First-principles data

Formula  Space group  System  Method  Remark  Result
AuCu3-type UAl3  -  +2.25% [001] uniaxial strain, lateral dimensions fixed  HSE06  not the ground state  electronic DOS in a window of about ±0.2 eV centered on the Fermi energy 0.385 states/eV per atom; spin polarization ratio near the Fermi energy -0.48 %; largest local spin magnetic moment μ_spin 2.399 μB; total energy per atom referenced to zero strain 5.241 meV/atom; axial stress under uniaxial loading (tensile positive) 3.629 GPa
rhombohedral Sn  R-3m, No. 166  -  r²SCAN+SOC  -  electronic DOS in a window of about ±0.2 eV centered on the Fermi energy 0.523 states/eV per atom; ⟨v_F⟩ 13.12 10⁵ m/s
rhombohedral MgTi3Pt4  R-3m, No. 166  -  PBEsol  -  electronic DOS in a window of about ±0.2 eV centered on the Fermi energy 0.862 states/eV per atom
hexagonal RhPdAs  P-62m, No. 189  -  revTPSS  -  electronic DOS in a window of about ±0.2 eV centered on the Fermi energy 0.278 states/eV per atom
tetragonal Sr2TaO4  I4/mmm, No. 139  +1.5% strain applied along the [100] axis  MS2  -  electronic DOS in a window of about ±0.2 eV centered on the Fermi energy 0.365 states/eV per atom
tetragonal Lu4Pd5In  P4/mmm, No. 123  at the lattice parameters of Sc4Pd5In  r2SCAN  -  electronic DOS in a window of about ±0.2 eV centered on the Fermi energy 0.512 states/eV per atom; modulus of rigidity (Hill average) 55.05 GPa; Hill-averaged Young's modulus 148.7 GPa; elastic stiffness c11 224.5 GPa; elastic stiffness c12 134.3 GPa; elastic stiffness c13 135.7 GPa
tetragonal HfZrAg  P4/nmm, No. 129  -  HSE06  -  electronic DOS in a window of about ±0.2 eV centered on the Fermi energy 0.339 states/eV per atom
orthorhombic Cu3Ag2Sn  Amm2, No. 38  +3.6% strain applied along the [100] axis  WC  -  electronic DOS in a window of about ±0.2 eV centered on the Fermi energy 0.283 states/eV per atom